Calculated properties

- ScGa5N6 (scandium gallium nitride) (space group P3m1): PBEsol (remark: doubtful: two programs disagree under PBEsol) lattice thermal conductivity κ_L along c at room temperature 50.24 W/m-K
- MgCd2Hg3Te6 (magnesium cadmium mercury telluride) (space group P3m1): r²SCAN (remark: doubtful) lattice thermal conductivity κ_L along c at room temperature 1.023 W/m-K